First-principles data

When the reaction O-Zr(C5H5)(NMe2)2* + NH3 → O-Zr(C5H5)(NH2)(NMe2)* + HNMe2 (co-reactant's ligand exchange; following O-H* + ZrCp(NMe2)3 → O-Zr(C5H5)(NMe2)2* + HNMe2; the grafted Zr is bonded to one O of the surface) on silanol-terminated SiO2(101) in the α-cristobalite structure, α_OH = 4.9 OH/nm² (single silanols only) (1.63 nm² cell) is calculated with HSE06-D3(BJ)//r2SCAN+rVV10 (remark: r2SCAN+rVV10 missed its lab check on barriers; a barrierless path may exist; a higher saddle may lie on the way; a lower path may exist; other bonds change too), the barrier of the reverse reaction, largest rise from a local minimum to a saddle point is 0.34 eV. When an O monovacancy near the interface of Al2O3-capped, As-terminated GaAs(001) (2.5 Å into the amorphous Al2O3 from interface 1, the upper As-terminated (001) face of GaAs against Al2O3, total charge +1, reaction: H in the O vacancy → the vacancy + H on a nearby anion) is calculated with HISS (remark: one path at one site in one model; the products have a lower arrangement; not checked against measurements), the backward barrier is 0.80 eV and the reaction energy, ΔE is 1.50 eV. We ran LC-ωPBE on vacant O site near the boundary between non-crystalline Al2O3 and non-crystalline SiO2 (0.9 Å into the amorphous SiO2 from interface 1, total charge 0, reaction: Si-Si + a free H atom → Si• + H-Si, or a bridge of H) (remark: one path at one site in one model; not checked against measurements) and found that its backward barrier is 0.34 eV. When the reaction O-H* + O-SiH(NMe2)2* → (O)2SiH(NMe2)* + HNMe2 (later ligand exchange; following O-H* + SiH(NMe2)3 → O-SiH(NMe2)2* + HNMe2; the grafted Si is bonded to one O of the surface) on (0001)-oriented α-Al2O3 with a hydroxylated surface, 15.3 bridge-bonded OH per nm² (1.37 nm² cell) is calculated with ωB97M-V//r2SCAN+rVV10 (remark: r2SCAN+rVV10 missed its lab check on barriers; a higher saddle may lie on the way; a lower path may exist; other bonds change too; the by-product is still bonded), the barrier for the back reaction of the adsorbed products is 0.79 eV. We ran HSE06-D3(BJ)//r2SCAN+rVV10 on the reaction Mg(C5H5)2(g) + H* → MgC5H5* + C5H6(g) (exchange with a surface group; the molecule's C atom bonds to the surface group's H atom, and the rest of the molecule stays on the surface) at a surface N adatom on H-terminated AlN(0001)-(2×2) with N adatoms (1.00 nm² cell) (remark: not checked against measurements; a higher saddle may lie on the way; the saddle covers only a later part of the step; the saddle covers only part of the step) and found that its barrier for the back reaction of the adsorbed products is 0.60 eV. We ran HSE06 on a near-interface Si-O bond in nitrided SiO2 on Si(001) (0.9 Å into the amorphous SiO2 from interface 1, total charge 0, reaction: among the atoms of Si-O + H2O, a step that breaks O-H and forms Si-O and O-H) (remark: one path at one site in one model; a more direct path may be much lower; a higher saddle may be missing; not checked against measurements) and found that its backward barrier is 0.52 eV. We ran r2SCAN+rVV10 on a near-interface O vacancy at SiO2 on fully relaxed Si0.25Ge0.75(001) (0.1 Å into the Si0.25Ge0.75 from interface 1, total charge 0, reaction: Si-Si + H2 → Si-H + H-Si) (remark: one path at one site in one model; may include a change elsewhere in the stack; not checked against measurements) and found that its backward barrier is 1.97 eV. We ran HSE06 on the •Si≡O3 defect near the interface of SiO2 on Si-strained Si0.75Ge0.25(110) (4.3 Å into the amorphous SiO2 from interface 2, total charge 0, reaction: Si• + H2S → Si-SH + H) (remark: one path at one site in one model; the bonds that change differ from those named; only one step of a longer route, starting from an intermediate; not checked against measurements) and found that its backward barrier is 0.43 eV. When the etch step *GaCl + *N + HF(g) + H2O(g) → *GaCl-F + *N-H + H2O(g), where F is shared with Ga and Ga (HF splitting its H-F bond over GaCl and N, with H2O as the proton's relay) on GaN(0001), with three Cl for every four top Ga atoms (at a site where one N atom starts bonded to Ga at 1.93, Ga at 1.94, Ga at 1.95, Ga at 1.98 Å, 1.05 nm² cell) is calculated with ωB97M-V//r2SCAN+rVV10 (remark: not checked against measurements; a higher saddle may lie on the way; other bonds change too; the polar slab has an unscreened field; the product isn't quite the equation's; the saddle covers only a later part of the step; the saddle covers only part of the step), the E_TS − E_products(ads) is 1.00 eV. When the reaction PH3(g) + Cl* → PH2* + HCl(g) (exchange with a surface group; the two bonds swap partners) at a surface Ge atom on Ge(111) surface with Cl termination (1.25 nm² cell) is calculated with HSE06-D3(BJ)//r2SCAN+rVV10 with a ωB97M-V cluster correction (remark: not checked against measurements; a higher saddle may lie on the way; the saddle covers only a later part of the step; the saddle covers only part of the step), the barrier for the back reaction of the adsorbed products is 1.51 eV. When the reaction O-H* + SiMe3(NMe2) → O-SiMe3* + HNMe2 (first ligand exchange) on TiN(111), with a full layer of O in the places of the next N, and H on one O in three (0.93 nm² cell) is calculated with RPBE//r2SCAN+rVV10 (remark: r2SCAN+rVV10 missed its lab check on barriers; a higher saddle may lie on the way; the saddle covers only a later part of the step; the saddle covers only part of the step), the barrier for the back reaction of the adsorbed products is 1.78 eV. We ran r2SCAN+rVV10 on a Si dangling bond (backed by three N) near the interface of Si3N4 on the polar faces of Al0.25Ga0.75N (5.1 Å into the amorphous Si3N4 from interface 2, the N face, (000-1), of Al0.25Ga0.75N against Si3N4, total charge 0, reaction: Si• + NH3 → Si-NH2 + H) (remark: one path at one site in one model; the bonds that change differ from those named; not checked against measurements) and found that its backward barrier is 0.23 eV. We ran HSE06-D3(BJ)//r2SCAN+rVV10 on the etch step (*O)Si(OH)3 + H2O(g) + H2O(g) → *OH + H2O(g) + Si(OH)4(g) (H2O breaking the last Si-O back bond, with a second H2O as the proton's relay; once the site has reacted with 2 H2O) on a-Si2N2O slab carrying 1.7 NH2, 3.4 OH and 3.4 NH per nm² of surface (at the Si that starts bonded to O at 1.62, O at 1.63, O at 1.63 and O at 1.68 Å, whose 1.68 Å bond breaks, 1.18 nm² cell) (remark: r2SCAN+rVV10 missed its lab check on barriers; a higher saddle may lie on the way; its edge-sharing tetrahedra may be unusually reactive; one patch of a glass that a learned potential made; one site of one small amorphous model; the saddle covers only a later part of the step; the saddle covers only part of the step; the surface is metastable, as it has a lower form) and found that its transition-state energy relative to the adsorbed products is 2.37 eV. When a near-interface Si dangling bond with three Si back-bonds at HfO2/Si(001) (0.7 Å into the Si from interface 2, the lower (001) face of Si against HfO2, total charge 0, reaction: Si• + H2O → Si-OH + H) is calculated with r2SCAN (remark: one path at one site in one model; the bonds that change differ from those named; the released atom ends up bonded, not free; only one step of a longer route, starting from an intermediate; not checked against measurements), the backward barrier is 1.69 eV. When the reaction N-H* + B2H6 → N-B2H5* + H2 (first ligand exchange) on β-Si3N4(0001) with mixed NH2 (6.0 per nm²) and NH (6.0 per nm²) termination (1.50 nm² cell) is calculated with RPBE//r2SCAN+rVV10 (remark: r2SCAN+rVV10 missed its lab check on barriers; a higher saddle may lie on the way; other bonds change too; the saddle covers only a later part of the step; the saddle covers only part of the step), the barrier for the back reaction of the adsorbed products is 1.89 eV. When the etch step HF(g) → F (on 3 Zn) + H (on 1 O), with the surface's O-Zn parted (HF splitting its H-F bond, starting over Zn and O) on wurtzite-phase ZnO(10-10) after fluorination, at 11.9 F per nm² (1.34 nm² cell) is calculated with rev-vdW-DF2//r2SCAN+rVV10 (remark: not checked against measurements; a higher saddle may lie on the way; a lower path may exist; the saddle covers only a later part of the step; the saddle covers only part of the step; the surface is metastable, as it has a lower form), the backward barrier is 0.08 eV.